{"formula": "tetragonal In2Ba3O6", "sg": "I4/mmm", "xc": "DFT-r2SCAN", "remark": "no self-trapped carrier was found", "stabilization energy due to electron self-trapping [eV]": 0.00}
{"formula": "Ba2OTe", "sg": "P4/nmm", "xc": "DFT-r2SCAN", "remark": "no self-trapped carrier was found", "stabilization energy due to electron self-trapping [eV]": 0.00, "energy gain from electron self-localization on a metal or metalloid atom [eV]": 0.00}
{"formula": "tetragonal NbRbSBr4", "sg": "P4/n", "xc": "DFT-r2SCAN", "stabilization energy due to electron self-trapping [eV]": 0.25, "electron polaron level below the CBM [eV]": 0.69, "energy gain from electron self-localization on a metal or metalloid atom [eV]": 0.25}
{"formula": "tetragonal GaCu2BS4", "sg": "I-4", "xc": "DFT-r2SCAN", "remark": "no self-trapped carrier was found", "stabilization energy due to electron self-trapping [eV]": 0.00}
{"formula": "rhombohedral potassium niobium oxide", "sg": "R-3", "xc": "DFT-r2SCAN", "stabilization energy due to electron self-trapping [eV]": 0.65, "electron polaron level below the CBM [eV]": 1.56, "energy level below the CBM of an electron self-trapped on Nb [eV]": 1.56}
{"formula": "orthorhombic strontium zirconium oxide", "sg": "Pnma", "xc": "DFT-r2SCAN", "remark": "no self-trapped carrier was found", "stabilization energy due to electron self-trapping [eV]": 0.00}
{"formula": "monoclinic cadmium orthotellurate", "sg": "P21/c", "xc": "r2SCAN+rVV10", "remark": "no self-trapped carrier was found", "stabilization energy due to electron self-trapping [eV]": 0.00, "energy gain from electron self-localization on a metal or metalloid atom [eV]": 0.00}
{"formula": "orthorhombic NbTiBiO6", "sg": "Pna21", "xc": "DFT-r2SCAN", "stabilization energy due to electron self-trapping [eV]": 0.26, "electron polaron level below the CBM [eV]": 1.03, "energy level below the CBM of an electron self-trapped on Nb [eV]": 0.00}
{"formula": "rhombohedral Ba3ScB3O9", "sg": "R-3", "xc": "DFT-r2SCAN", "stabilization energy due to electron self-trapping [eV]": 1.06, "electron polaron level below the CBM [eV]": 2.38}
{"formula": "tetragonal strontium stannate", "sg": "I4/mcm", "xc": "DFT-r2SCAN", "remark": "no self-trapped carrier was found", "stabilization energy due to electron self-trapping [eV]": 0.00, "energy gain from electron self-localization on a metal or metalloid atom [eV]": 0.00}
{"formula": "monoclinic Ca2Si5N8", "sg": "Cc", "xc": "DFT-r2SCAN", "remark": "no self-trapped carrier was found", "stabilization energy due to electron self-trapping [eV]": 0.00, "energy gain from electron self-localization on a metal or metalloid atom [eV]": 0.00}
{"formula": "tetragonal sodium perrhenate", "sg": "I41/a", "xc": "r2SCAN+rVV10", "stabilization energy due to electron self-trapping [eV]": 0.65, "electron polaron level below the CBM [eV]": 1.65, "energy level below the CBM of an electron self-trapped on Re [eV]": 1.65}
{"formula": "Li7NbO6", "sg": "P1", "xc": "DFT-r2SCAN", "stabilization energy due to electron self-trapping [eV]": 0.84, "electron polaron level below the CBM [eV]": 1.97}
{"formula": "trirutile magnesium antimonate", "xc": "DFT-r2SCAN", "remark": "no self-trapped carrier was found", "stabilization energy due to electron self-trapping [eV]": 0.00, "energy gain from electron self-localization on a metal or metalloid atom [eV]": 0.00}
{"formula": "orthorhombic gallium orthoarsenate", "sg": "Cmmm", "xc": "DFT-r2SCAN", "remark": "no self-trapped carrier was found", "stabilization energy due to electron self-trapping [eV]": 0.00}
{"formula": "Ba2YTaO6", "sg": "I4/m", "xc": "DFT-r2SCAN", "remark": "no self-trapped carrier was found", "stabilization energy due to electron self-trapping [eV]": 0.00}
{"formula": "trigonal Bi2BaO6", "sg": "P-31m", "xc": "DFT-r2SCAN", "remark": "no self-trapped carrier was found", "stabilization energy due to electron self-trapping [eV]": 0.00, "energy gain from electron self-localization on a metal or metalloid atom [eV]": 0.00}
{"formula": "monoclinic mercury(II) molybdate", "sg": "C2/c", "xc": "DFT-r2SCAN", "remark": "no self-trapped carrier was found", "stabilization energy due to electron self-trapping [eV]": 0.00, "energy gain from electron self-localization on a metal or metalloid atom [eV]": 0.00}
{"formula": "tetragonal Al2SeO6", "sg": "P42/mnm", "xc": "DFT-r2SCAN", "stabilization energy due to electron self-trapping [eV]": 0.66, "electron polaron level below the CBM [eV]": 1.89}
{"formula": "zircon-type scandium orthophosphate", "xc": "DFT-r2SCAN", "stabilization energy due to electron self-trapping [eV]": 0.70, "electron polaron level below the CBM [eV]": 1.54}
{"formula": "orthorhombic SnSr4O6", "sg": "Cmce", "xc": "DFT-r2SCAN", "remark": "no self-trapped carrier was found", "stabilization energy due to electron self-trapping [eV]": 0.00}
{"formula": "α-zinc orthovanadate", "xc": "DFT-r2SCAN", "stabilization energy due to electron self-trapping [eV]": 0.52, "electron polaron level below the CBM [eV]": 1.23, "energy level below the CBM of an electron self-trapped on V [eV]": 1.23}
{"formula": "tetragonal NbMgLiO4", "sg": "P4322", "xc": "DFT-r2SCAN", "stabilization energy due to electron self-trapping [eV]": 0.76, "electron polaron level below the CBM [eV]": 1.93, "energy gain from electron self-localization on a metal or metalloid atom [eV]": 0.76}
{"formula": "Li2Se2", "sg": "P-1", "xc": "DFT-r2SCAN", "remark": "no self-trapped carrier was found", "stabilization energy due to electron self-trapping [eV]": 0.00, "energy gain from electron self-localization on a metal or metalloid atom [eV]": 0.00}
{"formula": "tetragonal ordered Mg0.8Zn0.2O", "sg": "I4/m", "xc": "DFT-r2SCAN", "remark": "no self-trapped carrier was found", "stabilization energy due to electron self-trapping [eV]": 0.00}
{"formula": "Bi2SiO5", "sg": "Cmc21", "xc": "DFT-r2SCAN", "remark": "no self-trapped carrier was found", "stabilization energy due to electron self-trapping [eV]": 0.00, "energy gain from electron self-localization on a metal or metalloid atom [eV]": 0.00}
{"formula": "tetragonal barium tritelluride", "sg": "P-421m", "xc": "DFT-r2SCAN", "remark": "no self-trapped carrier was found", "stabilization energy due to electron self-trapping [eV]": 0.00, "energy gain from electron self-localization on a metal or metalloid atom [eV]": 0.00}
{"formula": "monoclinic MgBi2O4", "sg": "C2/m", "xc": "DFT-r2SCAN", "remark": "no self-trapped carrier was found", "stabilization energy due to electron self-trapping [eV]": 0.00}
{"formula": "GaAlO3", "sg": "Pna21", "xc": "DFT-r2SCAN", "remark": "no self-trapped carrier was found", "stabilization energy due to electron self-trapping [eV]": 0.00}
{"formula": "hexagonal SnCs2Ge3O9", "sg": "P63/m", "xc": "DFT-r2SCAN", "remark": "no self-trapped carrier was found", "stabilization energy due to electron self-trapping [eV]": 0.00, "energy gain from electron self-localization on a metal or metalloid atom [eV]": 0.00}
{"formula": "orthorhombic molybdic oxide", "sg": "Pbcn", "xc": "DFT-r2SCAN", "remark": "no self-trapped carrier was found", "stabilization energy due to electron self-trapping [eV]": 0.00, "energy gain from electron self-localization on a metal or metalloid atom [eV]": 0.00}
{"formula": "orthorhombic ZnK2Ge2O6", "sg": "C2221", "xc": "r2SCAN+rVV10", "remark": "no self-trapped carrier was found", "stabilization energy due to electron self-trapping [eV]": 0.00}